{"formula": "a-InGaZnO4 model prepared by cooling at 3 K/ps", "case": "O atom (of a hydroxyl; neighbours Zn at 1.97 Å (which has 4 O), Zn at 1.99 Å (5 O); H at 0.972 Å; 0.97 Å from the defect) at interstitial H (charge +1; as a hydroxyl; nearest metals Zn at 2.4 Å, Zn at 2.5 Å, In at 2.7 Å, Ga at 2.7 Å and Zn at 2.8 Å)", "xc": "r2SCAN with a full core hole", "remark": "such values missed their lab check; a learned potential made the glass; includes a lasting rearrangement of the glass", "oxygen K-edge absorption threshold shift ΔE relative to the same atom in the absence of the defect [eV]": 2.05, "shift in the center of gravity of the O K-edge absorption relative to the same atom without the defect [eV]": 0.89}